| crystal | space group | system | functional | remark | result |
|---|---|---|---|---|---|
| ordered HfPtSe₂.₅Te₁.₅ | Pm | - | vdW-DF3-opt1 | - | DOS within ~0.4 eV of E_F 0.274 states/eV per atom |
| CdAuF₅ | P-1 | ε_biax = -2.25% in the (001) plane, all other strains zero | HSE06 hybrid DFT | - | calculated E_gap 4.2 eV |
| ordered CsRbCuP₀.₅As₀.₅ | Pm | - | DFT (PBEsol) | - | hole effective mass (harmonic mean over directions) 1.110 mₑ |
| Ni₂Ru₃ | Immm | - | DFT (PBEsol) | - | formation enthalpy 0.1 eV atom⁻¹ |
| V₅Sb₄ | I4/m | - | MACE-MPA-0 (machine-learned potential) | - | formation enthalpy -0.1 eV atom⁻¹ |
| ordered In₀.₇₅Ga₀.₂₅As₀.₅Sb₀.₅ | Pmm2 | ε_biax = +3% in the (001) plane | HSE06 hybrid DFT | doubtful: the gap is so narrow that the bands may be crossed or inverted | calculated direct gap E_g,dir 0.165 eV |
| ordered PuAs₀.₇₅P₀.₂₅ | Pm-3m | - | TM | - | net spin moment 2.5 μ_B/atom |
| W₂N₃ | P6₃/mmc | +3.6% uniaxial deformation along [0001] | r2SCAN+D3(BJ) | - | DOS within ~0.2 eV of E_F 0.355 states/eV per atom; elastic strain energy 3.475 meV/atom; uniaxial stress σ (positive in tension) 2.386 GPa |
| C12H16NiO2Se8 | P-1 | on the lattice of C12H16NiO2S8 | HSE06+D3(BJ) | - | calculated direct gap E_g,dir 0.895 eV |
| ordered Ba₀.₅Sr₀.₅In₂O₄ | Pm | P = 12 GPa | HSE06 hybrid DFT | - | calculated direct gap E_g,dir 4.202 eV |
| PbHfSiO₅ | C2/c | ε_biax = -0.75% in the (100) plane | MACE-MPA-0 (machine-learned potential) | - | volume 14 Å^3/atom |
| BaCaNH | P63mc | - | TASK | doubtful | hole effective mass (harmonic mean over directions) 2.139 mₑ |
| MoAgCl₆ | R-3 | - | r2SCAN meta-GGA | - | net spin moment 0.1 μ_B/atom |
| ordered KLiSe₀.₅Te₀.₅ | P4mm | - | r2SCAN meta-GGA | - | volume 27 Å^3/atom |
| Ir₃Ni₃Cu | Cm | - | r2SCAN meta-GGA | - | formation enthalpy 0.1 eV atom⁻¹ |
| Cs2PdSe2 | Immm | - | r2SCAN meta-GGA | - | hole effective mass (harmonic mean over directions) 1.217 mₑ |
| Rb2CdSnTe4 | I-42m | - | r2SCAN meta-GGA | - | formation enthalpy -0.8 eV atom⁻¹ |
| GeBiTe₃ | R-3 | at the lattice parameters of SiBiTe₃ | B1WC | - | calculated E_gap 1.1 eV |
| Pd₄AgAu₂ | C2/c | - | DFT (PBEsol) | - | DOS within ~0.4 eV of E_F 1.067 states/eV per atom |
| Ba₃In₂As₂P₂ | Cm | - | HSE06 hybrid DFT | - | shortest bond length from Ba to its first coordination sphere 3.130 Å; largest Ba–ligand distance in the first coordination shell 3.799 Å |
| C₄H₈N₃O₄P | P1 | - | rVV10 | doubtful | hole effective mass (harmonic mean over directions) 5.365 mₑ |
| Ga₇P₂As₃Sb₂ | Cm | P = 0.5 GPa | r2SCAN meta-GGA | - | absorption edge at α = 10 μm⁻¹ 2.103 eV; reflectance R at λ = 589 nm 38.72 %; 589 nm refractive index 4.239; extinction coefficient κ (λ = 589 nm) 0.470; 193 nm refractive index 1.212; extinction coefficient κ (λ = 193 nm) 2.665 |
| ZnGaAlS4 | I-4 | at 1 GPa | DFT-LDA | - | hole effective mass (harmonic mean over directions) 0.459 mₑ |
| MoIr | Pnma | -3% uniaxial deformation along [001] | DFT (PBEsol) | - | DOS within ~0.4 eV of E_F 0.752 states/eV per atom; elastic strain energy 20.30 meV/atom; uniaxial stress σ (positive in tension) -14.73 GPa |